DFT-PBEsol predicts that SrIr3B2 [P6/mmm, #191] (cell parameters taken from BaIr3B2) has a calculated band gap of 0.00 eV.